{"formula": "a free-standing (100) film of 6 cation layers cut from polar orthorhombic (Pca21) HfO2", "case": "polar axis c, with 4 H2O taken up on each face per 25 Å² cell", "xc": "one-shot HSE06 on r2SCAN+rVV10 orbitals and geometries", "remark": "not checked against measurements; some molecules are loosely bound and turn easily; sensitive to the arrangement of H; the k-mesh can miss a band edge", "electron affinity (from the bulk band edge, mean of both faces) [eV]": 0.15}
{"formula": "isolated slab with 8 metal-atom layers built from bulk ferroelectric Pca21 Hf₀.₅Zr₀.₅O₂ in the (101) orientation", "case": "polar axis along [001], Hf and Zr ordered in alternate layers, 1×2 supercell, F⁻ adsorbates (positive face) paired with substitutional F_O (negative face), 1 of each per 74 Å²", "xc": "r2SCAN+rVV10", "remark": "not checked against measurements; the k-mesh can miss a band edge", "electron affinity (from the bulk band edge, polarization's positive face) [eV]": 2.60, "electron affinity (from the bulk band edge, polarization's negative face) [eV]": 3.15}
{"formula": "isolated slab with 12 metal-atom layers built from bulk ferroelectric Pca21 ZrO₂ in the (001) orientation", "case": "P ∥ c, F⁻(ads) on the P+ face and substitutional F_O on the P− face, 1 of each per 27 Å² cell", "xc": "r2SCAN+rVV10", "remark": "not checked against measurements; the k-mesh can miss a band edge", "electron affinity (from the bulk band edge, polarization's positive face) [eV]": 2.35, "electron affinity (from the bulk band edge, polarization's negative face) [eV]": 2.99}